Simulation summary

* NaAlTe2 (Pna21): r2SCAN+rVV10 magnetization M 0.00 Bohr magnetons per atom
* Sc₁₇RuMo₃O₃₆ (P1): r2SCAN magnetization M 0.09 Bohr magnetons per atom
* TiNbN₂ (I4₁/amd): r2SCAN magnetization M 0.00 Bohr magnetons per atom
* Cu₅O₄Cl (P2₁/m): r2SCAN+U+rVV10 magnetization M 0.20 Bohr magnetons per atom
* HgGaS₂Cl (Pmn2₁): r2SCAN+rVV10 magnetization M 0.00 Bohr magnetons per atom
* RbAg₆Cl₁₂ (R3̄): r2SCAN+rVV10 magnetization M 0.00 Bohr magnetons per atom
* K₅Zr₈W₄₄Bi₈ (P4/mmm): r2SCAN+rVV10 (remark: the magnetic order is undecided) magnetization M 0.01 Bohr magnetons per atom
* HfZr3Fe4Ge2Si2 (Pmm2): r2SCAN magnetization M 0.82 Bohr magnetons per atom
* CaIn2Te2 (R-3m): r2SCAN+rVV10 magnetization M 0.00 Bohr magnetons per atom
* Be2PI (I-42d): r2SCAN magnetization M 0.00 Bohr magnetons per atom
* Al5O3N3 (Pmm2): r2SCAN magnetization M 0.00 Bohr magnetons per atom
* P₂O₅ (P321): r2SCAN magnetization M 0.00 Bohr magnetons per atom
* CaRhTe₃ (P2₁/c): r2SCAN magnetization M 0.00 Bohr magnetons per atom
* Ca₂CdO₃ (C2/c): r2SCAN magnetization M 0.00 Bohr magnetons per atom
* Sc₂ZrGe₅Se (Pmmn): r2SCAN magnetization M 0.00 Bohr magnetons per atom
* CeBiHf₆Si₈O₃₂ (Cm): r2SCAN (remark: the magnetic order is undecided) magnetization M 0.02 Bohr magnetons per atom
* Sr₃Nb₆F₂₀ (P3̄c1): r2SCAN magnetization M 0.00 Bohr magnetons per atom
* InGe3Te4 (R-3m): r2SCAN magnetization M 0.00 Bohr magnetons per atom
* RbKNb₂O₆ (P4mm): r2SCAN magnetization M 0.00 Bohr magnetons per atom
* CsLa2AgSe4 (Cmcm): r2SCAN magnetization M 0.00 Bohr magnetons per atom
* Be₂SiC₂ (P4₂/nmc): r2SCAN+rVV10 magnetization M 0.00 Bohr magnetons per atom
* LaGa₅Sn (P4/nmm): r2SCAN magnetization M 0.00 Bohr magnetons per atom
* Ti5ON3 (R-3m): r2SCAN (remark: the magnetic order is undecided) magnetization M 0.09 Bohr magnetons per atom
* Ba₃Sr₃RhSb₂ (P6̄2m): r2SCAN magnetization M 0.00 Bohr magnetons per atom